With hybrid DFT (HSE06), we obtain for Al-site Pb in ScInAlN3 in P2/m (site fraction 1/4) (remark: doubtful: it includes the strain energy of another functional's geometry) a substitution energy of 5.36 eV. With AM05, we obtain for Sn-site Au in Sr2SnO4 in P4_2/ncm (site fraction 1/4) (remark: doubtful: it includes the strain energy of another functional's geometry) a substitution energy of 5.85 eV. With DFT (r2SCAN), we obtain for Mg-site Si in geikielite (MgTiO3) (site fraction 1/8) a substitution energy of 3.38 eV. With revTPSS, we obtain for Ir substituting for Mg in MgO2 in Pa-3 (1 in 8) (remark: doubtful: it includes the strain energy of another functional's geometry) a substitution energy of 6.49 eV.